First-principles data

Task: estimate the r²SCAN0 result for SiB2O5 (C2).
Answer: net magnetic moment μ 0.00 μB/atom

Task: estimate the r²SCAN+U result for TlFe2F7 (Ima2).
Answer: net magnetic moment μ 0.00 μB/atom

Task: estimate the r²SCAN result for LiNi3 (Pm-3m).
Answer: net magnetic moment μ 0.41 μB/atom

Q: What does HSE give for Hf4Ta2O13 (P1)?
A: The net magnetic moment μ is 0.00 μB/atom.

Q: What does r²SCAN+D4 give for YTeI (C2/m)?
A: The net magnetic moment μ is 0.00 μB/atom.

Q: What does r²SCAN give for HfNi3H4 (R3m)?
A: The net magnetic moment μ is 0.00 μB/atom.

Q: What does r²SCAN+U give for K4ScCr2F12 (Cm)?
A: The net magnetic moment μ is 0.00 μB/atom.

Q: What does GGA-PBE give for LiBOF2 (Cc)?
A: The net magnetic moment μ is 0.00 μB/atom.

Q: What does r²SCAN give for CsClO4 (P4/nmm)?
A: The net magnetic moment μ is 0.00 μB/atom.

Task: estimate the r²SCAN+rVV10 result for CaCd(OH)4 (Pm).
Answer: net magnetic moment μ 0.00 μB/atom

Q: What does r²SCAN give for La2Ni17 (R-3m)?
A: The net magnetic moment μ is 0.46 μB/atom.

Q: What does r²SCAN give for ThIrPtSi2 (P4/nmm)?
A: The net magnetic moment μ is 0.00 μB/atom.